Simulation summary

* copper manganese sulfide Cu2Mn3S4 [#9], temperature: 300: Boltzmann equation in r²SCAN average frequency-normalised phonon broadening at 300 K at the r2SCAN level 3.1 %, r2SCAN coherence fraction κ_C/(κ_P + κ_C) at 300 K 10 %
* Pb8NiSi6O21 [#167], temperature: 300: Boltzmann equation in r²SCAN average frequency-normalised phonon broadening at 300 K at the r2SCAN level 6.2 %, r2SCAN coherence fraction κ_C/(κ_P + κ_C) at 300 K 54 %
* TlBaNbO4 [P212121], temperature: 300: Boltzmann equation in r²SCAN average frequency-normalised phonon broadening at 300 K at the r2SCAN level 10.2 %
* Cu9Be5AuSi5S20 [#82], temperature: 300: Boltzmann equation in r²SCAN average frequency-normalised phonon broadening at 300 K at the r2SCAN level 3.1 %
* Sr2MgNiMn4O12 [#12], temperature: 300: Boltzmann equation in r²SCAN average frequency-normalised phonon broadening at 300 K at the r2SCAN level 0.9 %, off-diagonal share of the lattice thermal conductivity at 300 K from r2SCAN Boltzmann transport 3.09 %
* indium tribromide (InBr3) [#147], temperature: 300: Boltzmann equation in r²SCAN average frequency-normalised phonon broadening at 300 K at the r2SCAN level 4.1 %, r2SCAN coherence fraction κ_C/(κ_P + κ_C) at 300 K 34 %
* BaPbHf2Ge3O12 [#19], temperature: 300: Boltzmann equation in r²SCAN average frequency-normalised phonon broadening at 300 K at the r2SCAN level 5.5 %, off-diagonal share of the lattice thermal conductivity at 300 K from r2SCAN Boltzmann transport 68.44 %
* gadolinium ruthenium oxide Gd3RuO7 [#36]: Boltzmann equation in r²SCAN average frequency-normalised phonon broadening at 300 K at the r2SCAN level 4.6 %
* cesium vanadium selenide Cs3VSe4 [#62], temperature: 300: Boltzmann equation in r²SCAN average frequency-normalised phonon broadening at 300 K at the r2SCAN level 8.6 %